crystal; method; remark; result
Co(EtCp)2 adsorbed on Co(0001); rev-vdW-DF2; -; "minimum adsorbate–surface C–Co distance 2.17 Å; minimum adsorbate–surface H–Co distance 1.84 Å; longest C–C bond in the adsorbed species 1.53 Å; longest Co–C bond in the adsorbed species 2.23 Å"
CH₃N(C)CH₂CH on Al/Co-terminated CoAl(110); rev-vdW-DF2; the program warned about an electronic state; "minimum adsorbate–surface C–Co distance 1.82 Å; minimum adsorbate–surface C–Al distance 2.44 Å; minimum adsorbate–surface H–Co distance 1.65 Å; longest C–N bond in the adsorbed species 1.47 Å; d_C–C of the adsorbed species 1.52 Å; intra-adsorbate C–H bond length 1.21 Å"
Cp adsorbed on Co/Si-terminated CoSi2(110); rev-vdW-DF2; -; "minimum adsorbate–surface C–Co distance 2.03 Å; minimum adsorbate–surface C–Si distance 1.93 Å; longest C–C bond in the adsorbed species 1.58 Å"
CN on Co/Si-terminated CoSi(100); rev-vdW-DF2; -; "minimum adsorbate–surface C–Co distance 1.79 Å; minimum adsorbate–surface C–Si distance 2.11 Å; minimum adsorbate–surface N–Si distance 1.95 Å; intra-adsorbate C–N bond length 1.22 Å"